PET-OMAD-S (machine-learned potential) gives orthorhombic Pd2GeSi (Pmn21, no. 31) ((010)-plane biaxial strain: -3%) a cell volume per atom of 14.8 Å3/atom.
PBEsol+D3(BJ) predicts that trigonal Al3AsP2 (P3m1, no. 156) has an E_form of -0.45 eV per atom.
rev-vdW-DF2 predicts that tetragonal Cd2SSe (P4/nmm, no. 129) has a cell volume per atom of 21.8 Å3/atom.
PBE+D3(BJ) gives hexagonal Ga2SeS (P-6m2, no. 187) a calculated energy gap of 1.08 eV.